formula	symmetry	functional	remark	ΔHf [eV atom⁻¹]	experiment
SnSe2	R-3m	SevenNet-l3i5 (machine-learned potential)	doubtful: it includes the strain energy of another functional's geometry	-0.32	SnSe2 (P-3m1): formation enthalpy -124.7 kJ/mol, or -0.4308 eV/atom (298 K)
LuScO3	R3m	SevenNet-l3i5+D3(BJ) (machine-learned potential)	-	-3.63	-
Nb8CuNi3Pt12	R-3m	GGA-PBEsol	-	-0.34	-
Rh6Zn3Al2Ga	Cmmm	HSE	-	-0.96	-